formula  space group  case  functional  result
TaMo  C2/m  (010) surface, 9.0 Å film  EAM (force field)  specific surface energy 2.15 J/m2
Y2VIr3  R-3m, #166  neutral Vac_Y, 24-atom cell, from the pure elements  r2SCAN  energy of formation 3.34 eV